First-principles data

| Formula | Space group | System | Theory | Remark | Strain energy per atom [meV atom⁻¹] | Average in-plane normal stress (+ tensile, − compressive) [GPa] |
|---|---|---|---|---|---|---|
| MnAl2TiO6 | R3 | -0.5% biaxial strain in the (0001) plane | SevenNet-l3i5 (machine-learned potential) | not the ground state | 0.661 | -2.172 |